DFT (r2SCAN) gives Ni substituting for Si at the coincidence interface of C54 TiSi2(001) with Si-terminated 3C-SiC(111) (a single solute atom per 0.59 nm², 3:7 in-plane cell ratio, misoriented by 10.7°, SiC strained 1.6%/1%, shortest axis taken as a and longest as c) (remark: not checked against measurements; an idealized interface, with no sites tried inside the SiC; includes a transfer of charge that parted faces wouldn't have) a segregation energy at the SiC fracture surface relative to substitutional solute in bulk TiSi2 (negative if favourable) of -0.33 eV.